DFT results

transition-state theory on r²SCAN+rVV10 (no better than guessing on published processes) predicts that the initial uptake of tetrakis(dimethylamido)molybdenum after the inhibitor acetic acid (100 Pa; a layer with a one-molecule gap in each cell wherever it stays) on clean Mo(110) vs. a-Si3N4, σ(NH2) = 4.3 nm⁻², σ(NH) = 4.3 nm⁻² (partial pressure of the precursor: 10 Pa) (remark: this method missed its lab check on sticking probabilities; first steps on ideal surfaces, not a film's selectivity; one patch of a glass that a learned potential made; the reference surface relaxed to a lower form; the slab has a lower form; this approach missed its lab check on selectivity; uptake on Si3N4 may be too low) has a log10 of the ratio of the uptake rate on Mo(110) to that on Si3N4 at 150 °C of 19.4.